Computed values

| formula | case | functional | remark | E$_{ad}$ referenced to 0.5 Al$_{2}$Cl$_{6}$ [eV] |
|---|---|---|---|---|
| AlCl3 on a Si(100)-(2×1) slab whose dimer atoms each carry one H | not dissociated, surface concentration 0.85E14 cm-2 | ωB97M-V//r2SCAN+rVV10 | not checked against measurements | -0.12 |